| Formula | Space group | System | Theory | Calculated E_gap [eV] | measured |
|---|---|---|---|---|---|
| lithium indium telluride (LiInTe2) | No. 156 | (11-20) surface, thickness t = 9.0 Å | LAK | 1.66 | bulk LiInTe2 (chalcopyrite, I-42d): band gap 1.46 eV |
| LiAlBr4 | Cmmm | - | HSE06@PBE | 3.67 | - |